First-principles data

Crystal  Space group  Method  Mixing energy relative to KTl2Br3 and KIn2Br3 in the Immm structure [meV atom⁻¹]
KTlInBr3  Imm2  vdW-DF3-opt1  0.056